r2SCAN meta-GGA gives TiPdPtIn (F-43m) a density of states N(E) averaged over approximately EF ± 0.2 eV of 0.762 states/eV per atom, an avg. Fermi velocity vF of 3.369 10⁵ m/s, an isotropically averaged Drude plasma energy of 3.892 eV and a product of resistivity and electron mean free path, averaged over directions of 12.08 10⁻¹⁶ Ω m². r2SCAN meta-GGA gives monoclinic Ti4PAsBiSb (P2/m) (ε_biax = -1.5% in the (001) plane) a density of states N(E) averaged over approximately EF ± 0.2 eV of 0.639 states/eV per atom, a strain energy per atom of 4.371 meV/atom and an avg. in-plane stress (+ = tension) of -2.454 GPa. r2SCAN meta-GGA gives orthorhombic Ca2CdNi2 (Immm) a density of states N(E) averaged over approximately EF ± 0.2 eV of 0.513 states/eV per atom. rVV10 gives Ni5BiTe2 (I4/mmm) a density of states N(E) averaged over approximately EF ± 0.2 eV of 0.814 states/eV per atom, a VRH shear modulus G of 19.98 GPa, a polycrystalline Young's modulus (Hill) of 52.59 GPa, a c11 of 91.85 GPa, a c12 of 19.94 GPa and a c13 of 35.68 GPa. GFN1-xTB (tight binding) predicts that rhombohedral GeSi6C (R3m) (pressure: 5 GPa) has a density of states N(E) averaged over approximately EF ± 0.2 eV of 0.088 states/eV per atom. DFT (PBEsol) gives tetragonal PdAu2InSb2 (P-4m2) a density of states N(E) averaged over approximately EF ± 0.2 eV of 0.470 states/eV per atom, an isotropically averaged Drude plasma energy of 4.335 eV, an ab-plane unscreened plasma frequency of 4.426 eV, an unscreened plasma frequency along c of 4.148 eV, a product of resistivity and electron mean free path, averaged over directions of 17.78 10⁻¹⁶ Ω m² and a basal-plane ρλ of 16.92 10⁻¹⁶ Ω m². SCAN predicts that TiWCu (P4/nmm) has a density of states N(E) averaged over approximately EF ± 0.2 eV of 0.478 states/eV per atom. DFT (PBEsol) predicts that tetragonal Y3Co2Ga (P4/mmm) (ε_biax = -1.5% in the (001) plane) has a density of states N(E) averaged over approximately EF ± 0.2 eV of 0.542 states/eV per atom, a spin polarization near the Fermi level of 11.56 %, a maximum local spin moment of 0.698 Bohr magnetons, a strain energy per atom of 2.118 meV/atom and an avg. in-plane stress (+ = tension) of -1.420 GPa. DFT-LDA gives Ti3InSi2 (P4/mmm) (on the lattice of Ti3InAl2) a density of states N(E) averaged over approximately EF ± 0.2 eV of 0.681 states/eV per atom. DFT-LDA predicts that hexagonal Ti2CSi (P63/mmc) (ε_biax = +0.5% in the (0001) plane) (remark: doubtful) has a density of states N(E) averaged over approximately EF ± 0.2 eV of 0.390 states/eV per atom. vdW-DF2 predicts that orthorhombic Ti3Mn (Immm) has a density of states N(E) averaged over approximately EF ± 0.2 eV of 1.009 states/eV per atom and an avg. Fermi velocity vF of 2.587 10⁵ m/s. DFT (PBEsol) predicts that cubic Sc6Sn2O (Fm-3m) has a density of states N(E) averaged over approximately EF ± 0.2 eV of 1.227 states/eV per atom, a VRH shear modulus G of 35.36 GPa, a polycrystalline Young's modulus (Hill) of 93.51 GPa, a c11 of 116.9 GPa, a c12 of 72.96 GPa and a c44 of 48.69 GPa. r2SCAN meta-GGA gives tetragonal Mn2Mo (I4/mmm) (remark: doubtful) a density of states N(E) averaged over approximately EF ± 0.2 eV of 0.910 states/eV per atom, an avg. Fermi velocity vF of 2.748 10⁵ m/s, a spin polarization near the Fermi level of -40.32 % and a maximum local spin moment of 3.300 Bohr magnetons. MS2 gives tetragonal Zr2TiAu (P4/mmm) (ε_biax = -0.8% in the (100) plane) a density of states N(E) averaged over approximately EF ± 0.2 eV of 0.886 states/eV per atom and an avg. Fermi velocity vF of 2.571 10⁵ m/s. SCAN predicts that tetragonal MoCr7 (I4/mmm) (ε_biax = -2% in the (001) plane) has a density of states N(E) averaged over approximately EF ± 0.2 eV of 0.617 states/eV per atom. v2-sregTM predicts that tetragonal V2Co3Al (P4/mmm) has a density of states N(E) averaged over approximately EF ± 0.2 eV of 0.570 states/eV per atom, a spin polarization near the Fermi level of 83.77 % and a maximum local spin moment of 1.367 Bohr magnetons. DFT (PBEsol) gives Ta3Ru (Pm-3n) a density of states N(E) averaged over approximately EF ± 0.2 eV of 0.601 states/eV per atom and a structural energy difference relative to the P4/mmm form of 5.87 meV/atom. r2SCAN meta-GGA gives orthorhombic Ti2VSi2Ge (Cmmm) a density of states N(E) averaged over approximately EF ± 0.2 eV of 0.565 states/eV per atom, an isotropically averaged Drude plasma energy of 4.279 eV and a product of resistivity and electron mean free path, averaged over directions of 12.56 10⁻¹⁶ Ω m². rVV10 predicts that trigonal Ge3SeS5 (P3m1) (lattice parameters set to Pt3SeS5 values) has a density of states N(E) averaged over approximately EF ± 0.2 eV of 0.191 states/eV per atom. DFT (PBEsol) gives monoclinic InGa3P2Sb2 (Pm) a density of states N(E) averaged over approximately EF ± 0.2 eV of 0.053 states/eV per atom. DFT-LDA predicts that triclinic ZrAuCl6 (P-1) has a density of states N(E) averaged over approximately EF ± 0.2 eV of 0.563 states/eV per atom. DFT (PBEsol) gives CdSn3Se4 (P4/mmm) a density of states N(E) averaged over approximately EF ± 0.2 eV of 0.122 states/eV per atom. DFT-LDA predicts that orthorhombic TaNb2Cr2Mo (Cmmm) (ε_biax = +2.4% in the (010) plane) has a density of states N(E) averaged over approximately EF ± 0.2 eV of 0.767 states/eV per atom, a strain energy per atom of 17.57 meV/atom and an avg. in-plane stress (+ = tension) of 7.484 GPa. OFR2 gives orthorhombic Sn3Ge5 (Pmm2) a density of states N(E) averaged over approximately EF ± 0.2 eV of 0.053 states/eV per atom.